Calculated properties

1. MgLaCu2Al (space group I-4m2, No. 119): PET-OMat-S (machine-learned potential) single-crystal elastic constant C44 31.76 GPa, polycrystalline Poisson's ratio ν (Hill average) 0.383